First-principles data

Q: What does PBE0 give for t-hafnia?
A: The magnetic moment per atom is 0.00 μB per atom.